PBEsol on HSE06 geometries run on α-quartz SiO2, Ga dopant on a Si site paired with a N dopant on an O site, charge 0, spin 1, about C1 symmetry, nucleus: O with 2 Si at 1.59 to 1.62 Å, 2.63 Å from the atom with the most spin finished: ¹⁷O A_iso = -7.31 MHz, axial component of the ¹⁷O hyperfine tensor, (A∥ − A_iso)/2 = -3.32 MHz, ¹⁷O CQ = -4.71 MHz, Voronoi atomic spin population ρ = 0.046 electrons
r2SCAN on HSE06 geometries run on monoclinic HfO2 (P21/c), Ni on Hf's site, charge -1, spin 1/2, about C1 symmetry, nucleus: O with 3 Hf at 2.09 to 2.20 Å and 1 Ni at 2.16 Å, 2.16 Å from the atom with the most spin (remark: the ground state is unsure; in a test radical the isotropic part was over 25% off the all-electron value) finished: ¹⁷O A_iso = -49.3 MHz, axial component of the ¹⁷O hyperfine tensor, (A∥ − A_iso)/2 = -11.2 MHz